compound  space group  case  method  remark  result
rutile TiO2  P42/mnm  Cr on Ti's site, charge +1, spin 1/2, about C1 symmetry, nucleus: Ti with 6 O at 1.90 to 2.01 Å, 2.94 Å from the atom with the most spin  r²SCAN on HSE06 geometries  hardly checked against measurements for such a metal; in a test radical the isotropic part was over 25% off the all-electron value  isotropic HFCC of titanium-47 -9.70 MHz; ⁴⁷Ti anisotropic hyperfine coupling b (A∥ = a + 2b) -0.57 MHz
rock-salt magnesium oxide  -  F on the O site next to Ti on the Mg site (F<sub>O</sub>–Ti<sub>Mg</sub>), charge 0, spin 3/2, about Cs symmetry, nucleus: Ti with 5 O at 2.22 to 2.23 Å and 1 F at 2.28 Å, part of the defect and with the most spin  DD-PBE0 on HSE06 geometries  transition-metal guests' couplings missed their lab check; much of the isotropic part may be the PAW potential's error; the orbital term is left out, and may be large  isotropic HFCC of titanium-47 19.1 MHz